Simulation summary

crystal & case & functional & remark & electronic energy of the product complex relative to the separated reactants [kJ/mol] \\
\hline
NH3-aided reaction of Si(NHSiH3)2F-NHSiH3 (SiN cluster model) with liquid water to break the Si-N bond & 3 further explicit waters, etchant at 1 mol/L, associative path & ωB97M-V/SMD//B3LYP-D4 & this method missed its lab check & -66.6 \\
Si–H bond cleavage in SiF3-H by HF in aqueous solution & 3 further explicit waters, etchant at 1 mol/L, associative path & ωB97M-V/SMD//B3LYP-D4 & this method missed its lab check & -116.4 \\